Calculated properties

rev-vdW-DF2 gives a sheet of W2S3Se (Pmc21) (1 layer) (remark: doubtful: it includes the strain energy of another functional's geometry) a formation energy of -0.79 eV/atom. DFT-PBEsol gives CoNi3HfZrSi4 (#3) a net magnetic moment of 0.08 μB/atom.